DFT (LDA) run on trigonal copper(II) chloride (#164) finished: total magnetic moment per atom = 0.32 μB/atom